With DD-RSH-CAM, we obtain for B in an interstitial position in B-niobium pentoxide (remark: a lower state may be missing; this method missed its lab check on levels) a zero-phonon energy for hole capture at a centre of charge +2 of 3.88 eV, a reorganisation energy λ for hole capture by a centre of charge +2 of 0.92 eV, a mean phonon energy of the q → q + 1 hole-capture transition with q = +2 of 96 meV, a lower-bound Huang-Rhys factor for capture of a hole by the defect with charge +2 of 9.7, a classical energy barrier for hole capture by multiphonon emission at charge +2 of 2.36 eV and an emission peak energy for radiative hole capture in charge state +2 of 2.95 eV. With DFT-HSE06, we obtain for interstitial Mn in 4H-SiC in P63mc (remark: a lower state may be missing; a charge may not be stable; this method missed its lab check on levels) a zero-phonon energy for hole capture at a centre of charge -1 of 2.74 eV, a reorganisation energy λ for hole capture by a centre of charge -1 of 0.37 eV, a mean phonon energy of the q → q + 1 hole-capture transition with q = -1 of 87 meV, a lower-bound Huang-Rhys factor for capture of a hole by the defect with charge -1 of 4.3, a classical energy barrier for hole capture by multiphonon emission at charge -1 of 3.80 eV and an emission peak energy for radiative hole capture in charge state -1 of 2.37 eV. With r2SCAN with HSE06 band edges, we obtain for Pd on Ga's site in wurtzite GaN in P63mc a zero-phonon energy for hole capture at a centre of charge -1 of 2.28 eV, a reorganisation energy λ for hole capture by a centre of charge -1 of 0.51 eV, a mean phonon energy of the q → q + 1 hole-capture transition with q = -1 of 54 meV, a lower-bound Huang-Rhys factor for capture of a hole by the defect with charge -1 of 9.5, a classical energy barrier for hole capture by multiphonon emission at charge -1 of 1.52 eV and a PL FWHM (300 K, hole capture, initial charge -1) of 0.44 eV. With DFT-HSE06, we obtain for S substituting for O in wurtzite beryllium oxide in P6$_{3}$mc (remark: a charge may not be stable) a 0–0 transition energy for electron capture starting from charge state +1 of 8.03 eV, a relaxation energy E$_{rel}$ (electron capture, initial charge +1) of 1.44 eV, an avg. phonon energy (e⁻ capture at q = +1) of 94 meV, a HR factor S, lower limit (e⁻ capture, charge state +1) of 15.4, a classical barrier height E$_{b}$ for radiationless electron capture at defect charge +1 of 7.53 eV and an emission maximum assuming radiative electron capture by a center of charge +1 of 6.59 eV. With r2SCAN with HSE06 band edges, we obtain for interstitial Si in YAG (Y3Al5O12) in Ia-3d (remark: a lower state may be missing; an unsure finite-size correction) a zero-phonon energy for hole capture at a centre of charge +2 of 3.39 eV, a reorganisation energy λ for hole capture by a centre of charge +2 of 1.46 eV, a mean phonon energy of the q → q + 1 hole-capture transition with q = +2 of 77 meV, a lower-bound Huang-Rhys factor for capture of a hole by the defect with charge +2 of 19.0, a classical energy barrier for hole capture by multiphonon emission at charge +2 of 0.64 eV and a PL FWHM (300 K, hole capture, initial charge +2) of 0.83 eV. With DD-RSH-CAM, we obtain for W in an interstitial position in CuAu-ordered AlAs$_{2}$Ga in P$\bar{4}$m2 (chemically ordered alloy) (remark: a lower state may be missing; this method missed its lab check on levels) a 0–0 transition energy for electron capture starting from charge state +1 of 1.02 eV, a relaxation energy E$_{rel}$ (electron capture, initial charge +1) of 0.15 eV, an avg. phonon energy (e⁻ capture at q = +1) of 31 meV, a HR factor S, lower limit (e⁻ capture, charge state +1) of 4.7, a classical barrier height E$_{b}$ for radiationless electron capture at defect charge +1 of 1.31 eV and an emission maximum assuming radiative electron capture by a center of charge +1 of 0.88 eV. Calculations on H substituting for Te in 2H-molybdenum ditelluride with r2SCAN+rVV10 with HSE06 band edges (remark: this method missed its lab check on levels) yield a 0–0 transition energy for electron capture starting from charge state +1 of 0.73 eV, a relaxation energy E$_{rel}$ (electron capture, initial charge +1) of 0.14 eV, an avg. phonon energy (e⁻ capture at q = +1) of 16 meV, a HR factor S, lower limit (e⁻ capture, charge state +1) of 8.6, a classical barrier height E$_{b}$ for radiationless electron capture at defect charge +1 of 0.63 eV and a free-to-bound emission linewidth at 300 K (electron capture in charge state +1) of 0.20 eV. With DD-RSH-CAM, we obtain for B substituting for Si in zircon-type hafnium silicate (remark: this method missed its lab check on levels) a 0–0 transition energy for electron capture starting from charge state 0 of 6.35 eV, a relaxation energy E$_{rel}$ (electron capture, initial charge 0) of 1.73 eV, an avg. phonon energy (e⁻ capture at q = 0) of 73 meV, a HR factor S, lower limit (e⁻ capture, charge state 0) of 23.7, a classical barrier height E$_{b}$ for radiationless electron capture at defect charge 0 of 3.07 eV and an emission maximum assuming radiative electron capture by a center of charge 0 of 4.62 eV. Calculations on As in an interstitial position in α-silicon nitride with DD-RSH-CAM (remark: a lower state may be missing; this method missed its lab check on levels) yield a 0–0 transition energy for electron capture starting from charge state +1 of 3.94 eV, a relaxation energy E$_{rel}$ (electron capture, initial charge +1) of 1.55 eV, an avg. phonon energy (e⁻ capture at q = +1) of 64 meV, a HR factor S, lower limit (e⁻ capture, charge state +1) of 24.3, a classical barrier height E$_{b}$ for radiationless electron capture at defect charge +1 of 0.92 eV and an emission maximum assuming radiative electron capture by a center of charge +1 of 2.39 eV. Calculations on C on O's site in HfO2 in Pca21 (on the 4a site with 4 Hf + 3 O neighbours at a mean 2.33 Å) with DFT-HSE06 yield a zero-phonon energy for hole capture at a centre of charge -2 of 3.09 eV, a reorganisation energy λ for hole capture by a centre of charge -2 of 1.12 eV, a mean phonon energy of the q → q + 1 hole-capture transition with q = -2 of 56 meV, a lower-bound Huang-Rhys factor for capture of a hole by the defect with charge -2 of 20.2, a classical energy barrier for hole capture by multiphonon emission at charge -2 of 0.86 eV and an emission peak energy for radiative hole capture in charge state -2 of 1.96 eV. Calculations on In substituting for Mo in molybdenite (molybdenum disulfide) in P6$_{3}$/mmc with DFT-HSE06 (remark: a lower state may be missing; not checked against measurements) yield a 0–0 transition energy for electron capture starting from charge state 0 of 1.03 eV, a relaxation energy E$_{rel}$ (electron capture, initial charge 0) of 0.01 eV, an emission maximum assuming radiative electron capture by a center of charge 0 of 1.01 eV and a free-to-bound emission linewidth at 300 K (electron capture in charge state 0) of 0.06 eV. With DD-RSH-CAM, we obtain for Co in an interstitial position in rutile titanium dioxide (remark: a lower state may be missing; this method missed its lab check on levels) a 0–0 transition energy for electron capture starting from charge state +3 of 2.11 eV, a relaxation energy E$_{rel}$ (electron capture, initial charge +3) of 1.01 eV, an avg. phonon energy (e⁻ capture at q = +3) of 84 meV, a HR factor S, lower limit (e⁻ capture, charge state +3) of 12.0, a classical barrier height E$_{b}$ for radiationless electron capture at defect charge +3 of 0.30 eV and an emission maximum assuming radiative electron capture by a center of charge +3 of 1.09 eV. Calculations on Zr on Al's site in zinc-blende AlAs in F-43m with DFT-HSE06 (remark: this method missed its lab check on levels) yield a zero-phonon energy for hole capture at a centre of charge 0 of 1.52 eV, a reorganisation energy λ for hole capture by a centre of charge 0 of 0.13 eV, a mean phonon energy of the q → q + 1 hole-capture transition with q = 0 of 43 meV, a lower-bound Huang-Rhys factor for capture of a hole by the defect with charge 0 of 3.0, a classical energy barrier for hole capture by multiphonon emission at charge 0 of 3.77 eV and an emission peak energy for radiative hole capture in charge state 0 of 1.39 eV. Calculations on vanadium substituting for Mg in MgO (magnesium oxide) with r2SCAN with HSE06 band edges (remark: this method missed its lab check on levels) yield a zero-phonon energy for hole capture at a centre of charge 0 of 3.76 eV, a reorganisation energy λ for hole capture by a centre of charge 0 of 1.27 eV, a mean phonon energy of the q → q + 1 hole-capture transition with q = 0 of 75 meV, a lower-bound Huang-Rhys factor for capture of a hole by the defect with charge 0 of 17.0, a classical energy barrier for hole capture by multiphonon emission at charge 0 of 1.21 eV and a PL FWHM (300 K, hole capture, initial charge 0) of 0.77 eV. Calculations on Ba substituting for Ga in β-gallium oxide (at the 4i position with 4 O nearest neighbours at 1.85 Å on average) with r2SCAN with HSE06 band edges + a polaron self-interaction correction (remark: this method missed its lab check on levels) yield a 0–0 transition energy for electron capture starting from charge state 0 of 2.40 eV, a relaxation energy E$_{rel}$ (electron capture, initial charge 0) of 1.26 eV, an avg. phonon energy (e⁻ capture at q = 0) of 59 meV, a HR factor S, lower limit (e⁻ capture, charge state 0) of 21.2, a classical barrier height E$_{b}$ for radiationless electron capture at defect charge 0 of 0.26 eV and a free-to-bound emission linewidth at 300 K (electron capture in charge state 0) of 0.71 eV. Calculations on Ti substituting for Al in Al$_{7}$BN$_{8}$ in Cm (chemically ordered alloy, 4b site, 4 N neighbors, mean bond length 1.90 Å) with DD-RSH-CAM (remark: this method missed its lab check on levels) yield a zero-phonon energy for hole capture at a centre of charge 0 of 3.51 eV, a reorganisation energy λ for hole capture by a centre of charge 0 of 0.94 eV, a mean phonon energy of the q → q + 1 hole-capture transition with q = 0 of 90 meV, a lower-bound Huang-Rhys factor for capture of a hole by the defect with charge 0 of 10.4, a classical energy barrier for hole capture by multiphonon emission at charge 0 of 1.76 eV and an emission peak energy for radiative hole capture in charge state 0 of 2.57 eV.